DFT results

[r2SCAN] N on O's site in amorphous In-Ga-Zn oxide (In:Ga:Zn = 3:2:1), at an O site originally bonded to Ga at 1.87 Å, Zn at 2.04 Å, Zn at 2.09 Å, In at 2.10 Å, Fermi level at the conduction band minimum, against ½N2 and ½O2 (remark: a learned potential made the glass; not checked against measurements, and a related check on crystals missed; a single hole may be bound too weakly; one site in one model): ΔEf (charge 0) = 4.95 eV